Formula	Space group	Functional	DOS within ~0.4 eV of E_F [states/eV per atom]
tetragonal AuCuIn8Ni2	P422	hybrid DFT (HSE06)	0.356